Simulation summary

PBE0-D3(BJ) run on the gas-phase reaction PdBr2 → PdBr + Br (remark: not checked against measurements; a ground state's spin is unsure) finished: bond dissociation enthalpy at 298 K = 182.3 kJ/mol, reaction entropy at 298 K and 1 bar = 116 J/(mol K)
LAK with a full core hole on r2SCAN geometries run on Ga2O3 with an amorphous structure, mean spectrum of 8 random O atoms, no defects, quench #3, broadening = 1 eV, energy calibrated to expt. ZnO peak (remark: not checked against measurements; a learned potential made the glass) finished: peak cross-section of the O K-edge absorption (1st of 2 peaks) = 1.05 Mb, peak cross-section of the O K-edge absorption (2nd of 2 peaks) = 0.85 Mb